We ran r2SCAN+rVV10 on the reaction WCl5 → WCl4* + Cl* on bare (0001) face of cobalt (0.84 nm² cell) and found that its d_TS(W–Cl) of the bond cleaved in the reaction is 2.85 Å, its TS imaginary frequency (lower bound) is 77 cm^-1 and its ΔZPE‡ relative to the separated reactants is 0.00 eV.